When tetragonal ZnP2 (biaxially strained by +2% in the (001) plane) is calculated with DFT (r2SCAN), the strain energy is 7.002 meV per atom and the average in-plane normal stress (+ tensile, − compressive) is 2.786 GPa. When TiVN (space group P4/nmm) is calculated with SOGGA, the volume is 10.7 Å³/atom. We ran HISS on BaCa2I6 (space group R-3m) (on the lattice of BaPb2I6) and found that its theoretical direct gap E_g,dir is 4.977 eV. When RbSrCO3F (space group P-6m2) is calculated with DFT (PBEsol), the ε(0) is 7.8. We ran TM on Be4Te3O (space group Amm2) and found that its theoretical E_gap is 0.00 eV. When ordered Cu2Al0.5Ga0.5S3 (space group Cm) (biaxially strained by -1.2% in the (001) plane) is calculated with DFT-LDA, the theoretical E_gap is 0.00 eV. When Ag6TeS6 (space group R-3m) is calculated with hybrid DFT (HSE06), the theoretical E_gap is 0.00 eV. We ran r2SCAN+rVV10+SOC on ordered Ga0.5Al0.5N (space group R3m) and found that its theoretical E_gap is 3.06 eV.